DFT results

| Compound | Space group | Case | Functional | Transition level above valence band (+1/-1) [eV] | Transition level below conduction band (+1/-1) [eV] |
|---|---|---|---|---|---|
| tetragonal LiAg₂PS₄ | I4̄2m, No. 121 | H interstitial | HSE06 | 1.39 | 1.37 |